Simulation summary

Calculations on TaTiN2 (P31m) with DFT-HSE06 yield a calculated bandgap energy of 0.00 eV.
With mBEEF, we obtain for Ta4GeSn3 (P-43m) a calculated bandgap energy of 0.00 eV.
With DFT-r2SCAN, we obtain for Ti3InB (Pm-3m) a calculated bandgap energy of 0.00 eV.
Calculations on TiSiP2 (Pm) with DFT-PBEsol yield a calculated bandgap energy of 0.00 eV.
Calculations on SrZn2F6 (P-31m) (+2% uniaxial strain along [1-100]) with DD-RSH-CAM yield a calculated bandgap energy of 11.66 eV.
Calculations on InBN2 (P-4m2) (+3% uniaxial deformation along [001]) with DFT-HSE06 yield a calculated bandgap energy of 1.73 eV.
With PBEsol+DMFT, we obtain for LiNbO3-type MgTiO3 (R3c) a calculated bandgap energy of 4.77 eV. Experiment gives MgTiO3 (R-3) a band gap of 3.7 eV (298 K).
With HSE12s, we obtain for Mn2CoZn (P4mm) a calculated bandgap energy of 0.00 eV.
Calculations on Ti2CdCl4 (C2/m) (at 2 GPa) with DFT-HSE06 yield a calculated bandgap energy of 0.00 eV.
With DFT-HSE06, we obtain for LiRhO2 (R3m) a calculated bandgap energy of 3.14 eV.
Calculations on ZrGaAl2 (I4/mmm) with WC yield a calculated bandgap energy of 0.00 eV.
Calculations on La2NiP2 (I4/mmm) with DFT-PBEsol yield a calculated bandgap energy of 0.00 eV.
Calculations on InGa3PAs3 (R3m) (+3% uniaxial deformation along [1-100]) with DFT-HSE06 yield a calculated bandgap energy of 0.67 eV.
With DD-RSH-CAM+SOC, we obtain for Rb3KI8 (Cm) a calculated bandgap energy of 1.91 eV.
With WC, we obtain for YCu4Ag (F-43m) (constrained to the YPd4Ag lattice) a calculated bandgap energy of 0.00 eV.
Calculations on TeO2 (Fdd2) (-1% uniaxial deformation along [010]) with HSEsol yield a calculated bandgap energy of 4.35 eV. In the lab, unstrained TeO2 (amorphous) shows an optical gap of 3.44 eV.
Calculations on LaNiAs (I4_1md) with PBEsol+DMFT yield a calculated bandgap energy of 0.00 eV.
With DFT-HSE06, we obtain for Cd6S2Te3Se (P1) a calculated bandgap energy of 1.45 eV.
Calculations on NaAgBr2 (R-3m) with DFT (LDA) yield a calculated bandgap energy of 1.84 eV.
With HISS+SOC, we obtain for Hf2ZrGa3Al6 (Fmmm) (at 4 GPa) a calculated bandgap energy of 0.00 eV.
With DFT-HSE06, we obtain for TaNb2Co2Mo (Cmmm) a calculated bandgap energy of 0.00 eV.
With DFT-HSE06, we obtain for Pb5Hg2S6Se (Imm2) a calculated bandgap energy of 1.27 eV.
With HISS, we obtain for Zr3RuAl3Sn2 (P-62m) a calculated bandgap energy of 0.00 eV.
With HISS+SOC, we obtain for BaPtSb2 (P2/m) a calculated bandgap energy of 0.00 eV.